Computed values

Formula; Case; Theory; Binding energy Eb of the ruthenium 3d5/2 level with respect to the Fermi energy after calibration to one experimental line [eV]; EB(Ru 3d5/2) − EB(substrate Ru 3d5/2) [eV]
Ru(0001) slab with H adatoms in threefold fcc sites at full monolayer coverage; "surface Ru atom (bonded to H and 12 Ru; 2.1 Å below the adsorbate-free surface's top heavy atom; one of 3 alike) beside adsorbed atomic S, adsorbed at a surface density of 0.99 × 10¹⁴ per cm²"; RPBE ΔSCF on r2SCAN+rVV10 geometries; 280.06; 0.06